DFT results

According to transition-state theory on r²SCAN+rVV10, one H2 molecule in amorphous Sc2O3 (at one cell's bottleneck, in a ring of 3 Sc and 3 O atoms, centred 1.83 Å from the nearest atom of the undisturbed glass, closest contact H to O 1.87 Å) (remark: not checked against measurements; a learned potential made the glass; bonds of the glass change; for the intact gas, which may also react with the glass; uncertain by an order of magnitude or more; a real film may be far more permeable) has a log₁₀[P/(mol m⁻¹ s⁻¹ Pa⁻¹)] (that cell, dilute gas, 25 °C) of -50.5, a log₁₀[P/(mol m⁻¹ s⁻¹ Pa⁻¹)] (that cell, dilute gas, 200 °C) of -36.9 and a log₁₀[P/(mol m⁻¹ s⁻¹ Pa⁻¹)] (that cell, dilute gas, 400 °C) of -30.1.
According to transition-state theory on r²SCAN+rVV10, one CO2 molecule in borosilicate glass with four B to 15 Si (modelled as Si30B8O72) (remark: not checked against measurements; the glass is a bond-switching model; may hold only below about 10^4 Pa; uncertain by an order of magnitude or more; a real film may be far more permeable) has a common logarithm of the infinite-dilution permeability in mol m⁻¹ s⁻¹ Pa⁻¹ at T = 25 °C (median of 5 supercells) of -28.9.
At the transition-state theory on r²SCAN+rVV10 level, one NH3 molecule in GeSe2 glass (at one cell's bottleneck, in a ring of 10 Ge and 10 Se atoms, centred 2.37 Å from the nearest atom of the undisturbed glass, closest contact N to Se 2.65 Å) (remark: not checked against measurements; a learned potential made the glass; the top is approximate, as no saddle converged; uncertain by an order of magnitude or more; a real film may be far more permeable) shows a log₁₀[P/(mol m⁻¹ s⁻¹ Pa⁻¹)] (that cell, dilute gas, 200 °C) of -15.9 and a log₁₀[P/(mol m⁻¹ s⁻¹ Pa⁻¹)] (that cell, dilute gas, 400 °C) of -15.5.
At the transition-state theory on r²SCAN+rVV10 level, one Ne atom in LaAlO3 glass (at one cell's bottleneck, in a ring of 1 Al, 3 La and 4 O atoms, centred 1.43 Å from the nearest atom of the undisturbed glass, closest contact Ne to O 2.36 Å) (remark: not checked against measurements; a learned potential made the glass; bonds of the glass change; the top is approximate, as no saddle converged; uncertain by an order of magnitude or more; a real film may be far more permeable) shows a log₁₀[P/(mol m⁻¹ s⁻¹ Pa⁻¹)] (that cell, dilute gas, 25 °C) of -49.7, a log₁₀[P/(mol m⁻¹ s⁻¹ Pa⁻¹)] (that cell, dilute gas, 200 °C) of -36.4 and a log₁₀[P/(mol m⁻¹ s⁻¹ Pa⁻¹)] (that cell, dilute gas, 400 °C) of -29.6.
At the transition-state theory on r²SCAN+rVV10 level, one Ar atom in Zr2Al2O7 glass (at one cell's bottleneck, in a ring of 6 Zr and 6 O atoms, centred 1.05 Å from the nearest atom of the undisturbed glass, closest contact Ar to O 2.49 Å) (remark: not checked against measurements; a learned potential made the glass; bonds of the glass change; one of the path's saddles is unconfirmed, so the barrier may be too low; a lower path may be missing; uncertain by an order of magnitude or more; a real film may be far more permeable) shows a log₁₀[P/(mol m⁻¹ s⁻¹ Pa⁻¹)] (that cell, dilute gas, 25 °C) of -132.1, a log₁₀[P/(mol m⁻¹ s⁻¹ Pa⁻¹)] (that cell, dilute gas, 200 °C) of -88.6 and a log₁₀[P/(mol m⁻¹ s⁻¹ Pa⁻¹)] (that cell, dilute gas, 400 °C) of -66.6.